DFT results

Compound & Space group & System & Method & Result & expt. \\
\hline
rhombohedral Si$_2$BAs & R3m & - & r²SCAN & mass per unit volume 3.48 g/cm^3; cohesive energy E$_c$ 4.52 eV atom⁻¹ & - \\
trigonal K$_3$BrCl$_2$ & P$\bar{3}$m1 & - & r²SCAN & mass per unit volume 2.27 g/cm^3; energy above the lowest-energy combination of other phases 3 meV atom⁻¹; cohesive energy E$_c$ 3.23 eV atom⁻¹ & - \\
zinc-blende InAs & - & - & r²SCAN+rVV10 & mass per unit volume 5.60 g/cm^3; cohesive energy E$_c$ 3.21 eV atom⁻¹ & density 5.66 g/cm³ (300 K), cohesive energy 2.82 eV per atom (enthalpy of atomisation) \\
SbAsTe3 & R3m & - & r²SCAN+D4 & mass per unit volume 6.26 g/cm^3; energy above the lowest-energy combination of other phases 17 meV atom⁻¹ & - \\
orthorhombic Sc$_7$Ga$_2$Te$_2$ & Imm2 & - & GGA-PBEsol & mass per unit volume 4.87 g/cm^3; energy above the lowest-energy combination of other phases 22 meV atom⁻¹; density of states at the Fermi level 0.92 per eV per atom & - \\
monoclinic Li$_2$ZrO$_3$ & - & spin-restricted & r²SCAN & mass per unit volume 4.19 g/cm^3; cohesive energy E$_c$ 5.85 eV atom⁻¹ & Li2ZrO3 (C2/c): density 4150 kg/m³ (298 K, theoretical density) \\
orthorhombic Sc$_4$AsTe$_3$ & Cmmm & - & r²SCAN & mass per unit volume 5.44 g/cm^3; energy above the lowest-energy combination of other phases 48 meV atom⁻¹; cohesive energy E$_c$ 4.61 eV atom⁻¹; density of states at the Fermi level 0.55 per eV per atom & - \\
tetragonal La$_2$Pt$_4$AlSi$_3$ & P$\bar{4}$m2 & - & r²SCAN & mass per unit volume 10.47 g/cm^3; energy above the lowest-energy combination of other phases -6 meV atom⁻¹; cohesive energy E$_c$ 6.02 eV atom⁻¹; density of states at the Fermi level 0.49 per eV per atom & - \\
D019 Ti$_3$Sn & P6$_3$/mmc & spin-restricted & r²SCAN & mass per unit volume 6.11 g/cm^3; cohesive energy E$_c$ 4.64 eV atom⁻¹; density of states at the Fermi level 1.075 per eV per atom & Ti3Sn (P63/mmc): density 6 g/cm³ \\
CeRhIn5 & P4/mmm & - & r²SCAN & mass per unit volume 8.21 g/cm^3; energy above the lowest-energy combination of other phases -28 meV atom⁻¹; cohesive energy E$_c$ 3.63 eV atom⁻¹; density of states at the Fermi level 0.49 per eV per atom & - \\
monoclinic La$_2$Te$_4$O$_{11}$ & C2/c & - & r²SCAN & mass per unit volume 5.86 g/cm^3; energy above the lowest-energy combination of other phases -22 meV atom⁻¹; cohesive energy E$_c$ 4.81 eV atom⁻¹ & - \\
NbFe6Ge6 & P6/mmm & - & r²SCAN & mass per unit volume 8.11 g/cm^3; energy above the lowest-energy combination of other phases 11 meV atom⁻¹; cohesive energy E$_c$ 4.55 eV atom⁻¹; density of states at the Fermi level 0.49 per eV per atom & - \\